Computed values

[r2SCAN with HSE06 band edges] Au/ZnTe(110) interface (remark: this method failed a lab check: a barrier's change between two contacts on one III–V crystal; this method failed a lab check: a barrier's change between two nitrides or other such compounds on Si or Ge): electron barrier = 1.20 eV, hole barrier = 0.758 eV; vs experiment: Au on ZnTe: Schottky barrier for holes 0.65 eV
[r2SCAN+rVV10 with HSE06 band edges] Fm-3m Au(111) on Pnma SrCO3(001) (remark: this method failed a lab check: a barrier's change between two metals on one substrate): electron barrier = 4.63 eV, hole barrier = 1.77 eV
[r2SCAN+rVV10 with HSE06 band edges] Fe(110) deposited on LaAlO3(10−14): electron barrier = 1.33 eV
[r2SCAN+rVV10 with HSE06 band edges] cubic LaMg(110) contact to tetragonal MgSiAs2(110), lattice match 2 (remark: this method failed a lab check: a barrier's change between two metals on one substrate): electron barrier = 0.527 eV, hole barrier = 1.23 eV